Computed values

With r²SCAN, we obtain for the (010) surface of HfTiS4 (space group No. 65) (t_film = 12.6 Å) an E_surf of 0.38 J/m^2.
Calculations on the (001) surface of CaF2 (space group No. 62) (t_film = 13.9 Å) with revTPSS (remark: doubtful: it includes the strain energy of another functional's geometry) yield an E_surf of 0.54 J/m^2. Experimentally, CaF2 (Fm-3m) has a surface energy of 0.45 J/m² (experimental).
Calculations on the (11-20) surface of Ga2Al3Sb5 (space group No. 8) (t_film = 4.3 Å) with r²SCAN yield an E_surf of 0.50 J/m^2.
Calculations on the (10-10) surface of Sc2In (space group No. 194) (t_film = 17.3 Å) with DFT-LDA (remark: doubtful: it includes the strain energy of another functional's geometry) yield an E_surf of 1.59 J/m^2.
Calculations on the (111) surface of awaruite (Ni3Fe) (t_film = 4.1 Å) with BLYP (remark: doubtful: it includes the strain energy of another functional's geometry) yield an E_surf of 1.71 J/m^2.
Calculations on the (100) surface of RuPtGeSi (space group No. 4) (t_film = 9.6 Å) with LAK (remark: doubtful: it includes the strain energy of another functional's geometry) yield an E_surf of 0.56 J/m^2.
Calculations on the (110) surface of YPtZn (space group No. 107) (t_film = 12.4 Å) with MACE-MPA-0 (machine-learned potential) yield an E_surf of 0.78 J/m^2.
With GGA-PBE, we obtain for the (11-20) surface of Al2CS (space group No. 166) (t_film = 8.0 Å) an E_surf of 1.51 J/m^2.